{"compound": "Fe2P-type Pt2Ge", "method": "DFT-HSE06", "theoretical band-gap energy [eV]": 0.0}